formula; symmetry; system; method; result
PdAu; R-3m, No. 166; neutral Au-site vacancy, biaxial ε∥ = +0.8% in (0001) ({111} in cubic indices), 32 atoms/cell; WC; mean density of states in a window of roughly ±0.4 eV centred on EF 0.683 states/eV per atom
beta′-MoO3; P21/c; neutral H interstitial, 32-atom cell; r2SCAN; maximum change in position of a host atom 0.298 Å